Computed values

At the r²SCAN level, interstitial oxygen near the interface between amorphous HfO2 and the underlying amorphous In2O3 (interface 2, depth 0.3 Å into a-HfO2, CN(Hf) = 1 and CN(O) = 2 for charge +2, CN(Hf) = 3 for charge -2) (remark: one site in one model; the glass itself may hold the carrier; includes a wider rearrangement of the stack; its depth differs with its charge; the same calculation in HSE06 missed its lab check) shows a Fermi level above the amorphous In2O3 VBM at which charge states 0 and -2 have equal formation energy of 1.08 eV.

At the r²SCAN level, an O atom (bonded to 4 In; 3.06 Å from the defect) at an O vacancy (charge +2; the missing O was bonded to 3 In and 1 Ga; nearest metals Ga at 2.3 Å, In at 2.6 Å, In at 2.6 Å, In at 2.6 Å and Zn at 2.7 Å) in amorphous 4:1:1 indium-gallium-zinc oxide (remark: such values missed their lab check; a learned potential made the glass) shows a ¹⁷O quadrupolar coupling constant C_Q of -2.67 MHz and a quadrupole asymmetry parameter η of 0.87.

According to r²SCAN, a Ga atom (bonded to 5 O; 3.60 Å from the defect) at an O vacancy holding one H (charge +1; as H on metal; the missing O was bonded to 2 Ga and 1 Zn; nearest metals Ga at 1.7 Å, Zn at 1.8 Å, Ga at 3.0 Å, Zn at 3.3 Å and Ga at 3.5 Å) in amorphous Ga-Zn oxide (Ga:Zn = 2:1) (remark: not checked against measurements; a learned potential made the glass; without the cell's charged background, about 0.2 eV higher per unit of positive charge; with the core hole its sign may differ) has a Ga 1s XPS binding energy shift (initial-state approximation) referenced to the mean of all Ga sites in the defect-free film of -0.33 eV and a defect-induced initial-state shift in the Ga 1s binding energy of the same atom of -0.13 eV.

According to optB86b-vdW on r²SCAN geometries, a Zn_Ti center in C2 Si1 Ti3 (space group P63/mmc) (most favorable crystallographically distinct site) (remark: not checked against measurements) has a solution energy of Zn relative to bulk Zn and bulk Ti of 3.74 eV.

According to LAK on r²SCAN geometries, GaAs (F-43m) with Sn on 6.25% of the As sites (1.4×10²¹ cm⁻³) (periodic array of neutral dopants, at the undoped r2SCAN lattice, no spin-orbit coupling) (remark: the same calculation in HSE06 missed its lab check; the mass is rough, as the band is strongly mixed) has a hole Drude effective mass of 0.442 m_e and an unscreened plasma frequency of 2.07 eV.

At the GGA-PBEsol level, B diffusion along the Σ3 (111)[1-10] symmetric tilt grain boundary in fcc Ir (remark: the same calculation in r2SCAN missed its lab check) shows a segregation energy from the energetically most favorable site in bulk iridium (negative if exothermic) of 0.01 eV.

At the HSE level, the C_O–Ti_Hf complex in baddeleyite-type HfO2 (charge -1, spin 1/2, on the O site with 4 Hf at a mean 2.20 Å, about C1 symmetry, nucleus: O with 1 Ti at 2.02 Å and 2 Hf at 2.04 to 2.10 Å, 2.73 Å from the atom with the most spin) (remark: this charge is never the stable one) shows an isotropic ¹⁷O hyperfine constant A_iso of -6.72 MHz, an electron–nuclear dipolar coupling constant T for ¹⁷O (A∥ = A_iso + 2T) of -2.36 MHz, a quadrupolar coupling constant χ of oxygen-17 of -1.43 MHz, a η of 0.29, a N↑ − N↓ in the atom's Voronoi cell of 0.014 electrons and an integrated s spin density inside the atomic PAW sphere of 0.001 electrons.

At the r²SCAN+rVV10 level, the reaction (O)2Ti(OiPr)2* + H2O → (O)2Ti(OH)(OiPr)* + iPrOH (co-reactant's ligand exchange; following O-H* + Ti(OiPr)4 → O-Ti(OiPr)3* + iPrOH and then O-H* + O-Ti(OiPr)3* → (O)2Ti(OiPr)2* + iPrOH; the grafted Ti is bonded to two O of the surface) on hydroxylated (001) surface of anatase TiO2, bearing 4.7 terminal OH groups per square nanometre (1.28 nm² slab cell) (remark: this method missed its lab check on barriers) shows a barrier height referenced to the adsorbed state of 0.39 eV, a ΔE‡ measured from the infinitely separated reactants of -0.32 eV, an energy barrier of the reverse surface reaction, from adsorbed products of 0.17 eV and an overall energy barrier including desorption (largest rise from any state to a later one) of 1.01 eV.

At the TASK on r²SCAN geometries level, MgZnO2 (Pmc21) with Zr on 6.25% of the Zn sites (1.3×10²¹ cm⁻³) (ordered alloy, periodic array of neutral dopants, at the undoped r2SCAN lattice, no spin-orbit coupling) (remark: not checked against measurements; the conduction band edge is ill-defined) shows an E(lowest split CBM level, doped) − E_CBM(undoped) of -0.807 eV, an unfolded spectral weight of the lowest component of the split conduction band minimum of 47 %, an energy shift on doping of the second-lowest component of the split conduction band minimum of 0.726 eV and a spectral weight of the second-lowest CBM-derived level of 46 %.

At the RPBE//rev-vdW-DF2 level, Si2H6* + Cl* → SiH3SiH2* + HCl* on Ru(0001) (5.9 Cl/nm² precoverage) (simulation cell of 1.02 nm² in the surface plane) (remark: an adsorbate has partly split; the barrier may be too high, as the path starts above the reactants' lowest state; a lower path, on which other bonds change too, may exist; the barrier may be too low, as DFT didn't follow the whole path) shows a reverse barrier referenced to the products adsorbed separately of 1.57 eV.

According to rev-vdW-DF2, Cu(hfac)(vtms) adsorbed on Al/Cu-terminated θ-CuAl2(101) (hfac: hexafluoroacetylacetonate, vtms: vinyltrimethylsilane, SiC5H12) (remark: some starts fell apart, so it may be short-lived) has a shortest Cu-Cu bond length at the adsorbate/surface interface of 2.45 Å, a shortest adsorbate-to-substrate Cu–Al bond distance of 2.51 Å, a shortest adsorbate-to-substrate O–Al bond distance of 1.86 Å, a shortest adsorbate-to-substrate O–Cu bond distance of 2.20 Å, a longest Cu–C bond in the adsorbed species of 2.15 Å and a longest intra-adsorbate C-C bond length of 1.50 Å.

According to r²SCAN, a Zn atom (bonded to 4 O; 3.94 Å from the defect) at an O vacancy holding one H (charge +1; as H on metal; the missing O was bonded to 1 In, 1 Ga and 1 Zn; nearest metals Ga at 1.7 Å, Zn at 1.8 Å, In at 2.3 Å, Zn at 3.4 Å and In at 3.5 Å) in amorphous In-Ga-Zn oxide (In:Ga:Zn = 5:1:3) (remark: not checked against measurements; a learned potential made the glass; without the cell's charged background, about 0.2 eV higher per unit of positive charge; with the core hole its sign may differ) has a Zn 1s XPS binding energy shift (initial-state approximation) referenced to the mean of all Zn sites in the defect-free film of 0.12 eV and a defect-induced initial-state shift in the Zn 1s binding energy of the same atom of 0.01 eV.